Simulation summary

We ran r2SCAN+rVV10 on AuMnTiP [Pm] and found that its density is 8.65 g/cm³, its energy above competing phases is 63 meV/atom, its cohesive energy is 4.72 eV/atom and its states at Fermi level is 0.41 per eV per atom.